Formula & Space group & Method & DOS at E_F [per eV per atom] \\
\hline
Y5InSn2 & I4/mcm & DFT (r2SCAN) & 0.52 \\
CaScCo4 & No. 216 & DFT (r2SCAN) & 1.18 \\
CaAu2In2 & Pnma & DFT (r2SCAN) & 0.36 \\
Sr2MgAu3Zn4 & No. 115 & DFT (r2SCAN) & 0.50 \\
NiRhZnGa & F-43m & DFT (r2SCAN) & 0.51 \\
NiPd4Pt2 & No. 65 & DFT (r2SCAN) & 1.10 \\
Fe2Al & Cmcm & DFT (r2SCAN) & 0.45 \\
Ba2UMg2As4 & No. 12 & r²SCAN+rVV10 & 0.21 \\
Ce8TaS17 & No. 12 & DFT (r2SCAN) & 0.91 \\
LaRhGeF & No. 129 & DFT (r2SCAN) & 0.53 \\
Mn2GeC & No. 194 & DFT (r2SCAN) & 0.12 \\
Ag2PtBr5 & No. 63 & r²SCAN+rVV10 & 0.061 \\
MgMnNiRh & No. 216 & DFT (r2SCAN) & 0.38 \\
Ba2AgGa3 & No. 69 & DFT (r2SCAN) & 0.55 \\
La2Mg4RhAg & Amm2 & DFT (r2SCAN) & 0.52 \\
Y3ZnSi2 & Pnma & DFT (r2SCAN) & 0.44 \\
NaCa2OsO6 & No. 14 & DFT (r2SCAN) & 0.16 \\
W2RhPt & No. 123 & DFT (r2SCAN) & 0.60 \\
CuZnSe2 & No. 160 & DFT (r2SCAN) & 0.46 \\
Ba2Ga4Al & P21/m & DFT (r2SCAN) & 0.38 \\
Ba2Ag3Sn & No. 69 & DFT (r2SCAN) & 0.48 \\
Sc5In2Te2 & No. 64 & DFT (r2SCAN) & 0.43 \\
La8CoZn2 & No. 12 & DFT (r2SCAN) & 0.90 \\
Ag3O2(SeO4) & No. 36 & DFT (r2SCAN) & 0.17 \\